First-principles data

Q: What does DFT-HSE06 give for intermetallic PtCu(001) surface (space group I4$_{1}$/amd) (3.8 Å film)?
A: The density of electronic states g(E) within roughly 0.2 eV on either side of the Fermi level is 0.603 states/eV per atom.

Q: What does DFT-r2SCAN give for a (100)-oriented film of intermetallic Pd$_{2}$ZnIn$_{2}$ (about 10 Å thick (on the ordered crystal's own axes))?
A: The density of electronic states g(E) within roughly 0.2 eV on either side of the Fermi level is 0.415 states/eV per atom.

Task: estimate the DFT-PBEsol result for the (100) surface of Y2ZrSb3 (space group I4/mmm) (8.5 Å film).
Answer: density of electronic states g(E) within roughly 0.2 eV on either side of the Fermi level 0.538 states/eV per atom

Task: estimate the DFT-r2SCAN result for intermetallic YPt$_{5}$Al$_{2}$(100) surface (space group I4/mmm) (4.1 Å film) (remark: doubtful).
Answer: density of electronic states g(E) within roughly 0.2 eV on either side of the Fermi level 0.492 states/eV per atom

Task: estimate the DFT-PBEsol result for a (110)-oriented film of intermetallic WRu$_{3}$Al$_{2}$ (about 8 Å thick ({110} on the underlying cubic axes), with Cu for the outermost Al).
Answer: density of electronic states g(E) within roughly 0.2 eV on either side of the Fermi level 0.875 states/eV per atom

Task: estimate the DFT-PBEsol result for a (11$\bar{2}$0) slab of tantalum vanadium molybdenum carbide TaVMoC$_{2}$ (space group R3m) (9.1 Å film).
Answer: density of electronic states g(E) within roughly 0.2 eV on either side of the Fermi level 0.690 states/eV per atom

Task: estimate the DFT-PBEsol result for a (10$\bar{1}$0)-oriented film of intermetallic MgNi$_{2}$In (about 11 Å thick (on the ordered crystal's own axes), with Al for the outermost In).
Answer: density of electronic states g(E) within roughly 0.2 eV on either side of the Fermi level 0.732 states/eV per atom

Task: estimate the BEEF-vdW result for intermetallic Ta$_{5}$Pt(110) surface (space group C2/m) (6.3 Å film).
Answer: density of electronic states g(E) within roughly 0.2 eV on either side of the Fermi level 0.881 states/eV per atom

Task: estimate the DFT-r2SCAN result for intermetallic Pd$_{4}$Au$_{4}$Ag(100) surface (space group I4/mmm) (16.9 Å film).
Answer: density of electronic states g(E) within roughly 0.2 eV on either side of the Fermi level 0.625 states/eV per atom

Task: estimate the HISS result for intermetallic Ru$_{4}$Rh (space group P$\bar{3}$m1).
Answer: density of electronic states g(E) within roughly 0.2 eV on either side of the Fermi level 0.705 states/eV per atom

Task: estimate the DFT-PBEsol result for Y$_{2}$SiSe (space group I4$_{1}$/amd).
Answer: density of electronic states g(E) within roughly 0.2 eV on either side of the Fermi level 0.216 states/eV per atom, G$_{VRH}$ 48.31 GPa, aggregate Young's modulus Y (VRH) 119.8 GPa, single-crystal elastic constant C11 195.3 GPa, single-crystal elastic constant C12 20.49 GPa and single-crystal elastic constant C13 20.32 GPa

Task: estimate the r²SCAN+SOC result for intermetallic Y$_{5}$RhAu$_{4}$(101) surface (space group P4/mmm) (10.3 Å film) (remark: doubtful).
Answer: density of electronic states g(E) within roughly 0.2 eV on either side of the Fermi level 0.700 states/eV per atom

Q: What does r²SCAN+SOC give for intermetallic Ba$_{4}$AgIn(101) surface (space group P4/mmm) (15.9 Å film)?
A: The density of electronic states g(E) within roughly 0.2 eV on either side of the Fermi level is 1.068 states/eV per atom.

Q: What does DFT (LDA) give for Sc2AgGa (space group P4/mmm)?
A: The density of electronic states g(E) within roughly 0.2 eV on either side of the Fermi level is 0.753 states/eV per atom and the average band velocity magnitude at E$_{F}$ is 3.127 10⁵ m/s.

Task: estimate the DFT-PBEsol result for a (10$\bar{1}$0) slab of zirconium iridium phosphide ZrIrP (space group P$\bar{6}$2m) (22.1 Å film).
Answer: density of electronic states g(E) within roughly 0.2 eV on either side of the Fermi level 0.639 states/eV per atom

Q: What does DFT-PBEsol give for a (110) slab of niobium ruthenium telluride Nb$_{2}$RuTe$_{4}$ (space group C2/m) (7.1 Å film)?
A: The density of electronic states g(E) within roughly 0.2 eV on either side of the Fermi level is 0.635 states/eV per atom.

Task: estimate the DFT-HSE06 result for intermetallic BaZnGa(010) surface (space group Pnma) (7.3 Å film).
Answer: density of electronic states g(E) within roughly 0.2 eV on either side of the Fermi level 0.623 states/eV per atom

Q: What does DFT (LDA) give for orthorhombic Cu$_{2}$GeSe$_{3}$(010) surface (11.7 Å film)?
A: The density of electronic states g(E) within roughly 0.2 eV on either side of the Fermi level is 0.132 states/eV per atom.

Q: What does DFT-PBEsol give for intermetallic Zr$_{4}$CoAg(110) surface (space group P4/mmm) (6.8 Å film)?
A: The density of electronic states g(E) within roughly 0.2 eV on either side of the Fermi level is 1.398 states/eV per atom, the spin polarisation of the electronic states near the Fermi level is 10.49 % and the maximum local spin moment is 0.661 μB.

Task: estimate the DFT-HSE06 result for a (010)-oriented film of intermetallic La$_{3}$RuSn (about 7 Å thick (on the ordered crystal's own axes)).
Answer: density of electronic states g(E) within roughly 0.2 eV on either side of the Fermi level 0.556 states/eV per atom

Q: What does mBEEF give for intermetallic CaMgAu$_{2}$(11$\bar{2}$0) surface (space group R$\bar{3}$m) (4.7 Å film)?
A: The density of electronic states g(E) within roughly 0.2 eV on either side of the Fermi level is 0.442 states/eV per atom.

Task: estimate the HISS result for the titanium palladium nitride Ti$_{2}$PdN (space group R$\bar{3}$m).
Answer: density of electronic states g(E) within roughly 0.2 eV on either side of the Fermi level 0.384 states/eV per atom and average band velocity magnitude at E$_{F}$ 4.682 10⁵ m/s

Task: estimate the DFT-PBEsol result for intermetallic Zr$_{2}$TiCu(110) surface (space group P4/mmm) (4.3 Å film).
Answer: density of electronic states g(E) within roughly 0.2 eV on either side of the Fermi level 1.108 states/eV per atom

Task: estimate the SOGGA result for a (100) slab of nickel tin selenide Ni$_{6}$SnSe$_{2}$ (space group I4mm) (5.5 Å film).
Answer: density of electronic states g(E) within roughly 0.2 eV on either side of the Fermi level 0.888 states/eV per atom

Q: What does SOGGA give for intermetallic Fe$_{5}$PtPdNi$_{3}$(010) surface (space group Amm2) (5.4 Å film)?
A: The density of electronic states g(E) within roughly 0.2 eV on either side of the Fermi level is 0.966 states/eV per atom and the maximum local spin moment is 3.064 μB.

Task: estimate the DFT-HSE06 result for a (10$\bar{1}$0)-oriented film of intermetallic TiNbNi$_{2}$Zn$_{2}$ (about 15 Å thick, with Co for the outermost Ni).
Answer: density of electronic states g(E) within roughly 0.2 eV on either side of the Fermi level 0.411 states/eV per atom, spin polarisation of the electronic states near the Fermi level 0.55 % and maximum local spin moment 1.858 μB

Task: estimate the DFT-HSE06 result for ThRh$_{2}$B$_{2}$C(100) surface (space group I4/mmm) (3.8 Å film) (remark: doubtful).
Answer: density of electronic states g(E) within roughly 0.2 eV on either side of the Fermi level 0.310 states/eV per atom

Q: What does HISS give for intermetallic Hf$_{3}$MoRu$_{2}$ (space group P4/mmm)?
A: The density of electronic states g(E) within roughly 0.2 eV on either side of the Fermi level is 0.540 states/eV per atom.

Q: What does DFT-HSE06 give for intermetallic Sr$_{2}$Pt$_{2}$Al$_{3}$(001) surface (space group C2/m) (19.4 Å film)?
A: The density of electronic states g(E) within roughly 0.2 eV on either side of the Fermi level is 0.324 states/eV per atom.

Q: What does optB86b-vdW give for a (101)-oriented film of lanthanum ruthenium antimonide LaRu$_{2}$Sb$_{2}$ (about 8 Å thick (on the ordered crystal's own axes))?
A: The density of electronic states g(E) within roughly 0.2 eV on either side of the Fermi level is 0.975 states/eV per atom.

Q: What does DFT-PBEsol give for a (110)-oriented film of intermetallic LaYInGa (about 8 Å thick)?
A: The density of electronic states g(E) within roughly 0.2 eV on either side of the Fermi level is 1.226 states/eV per atom.

Task: estimate the DFT-r2SCAN result for a (100) slab of lanthanum copper nickel germanide LaCuNiGe$_{2}$ (space group P4/nmm) (4.2 Å film).
Answer: density of electronic states g(E) within roughly 0.2 eV on either side of the Fermi level 0.454 states/eV per atom